Calculated properties

* Mg₄Zn₂As₂Te₃ (space group P6₃/mmc): r2SCAN+rVV10 calculated density 5.08 g/cm³, decomposition energy (negative if stable) 19 meV atom⁻¹, E_coh per atom 2.94 eV/atom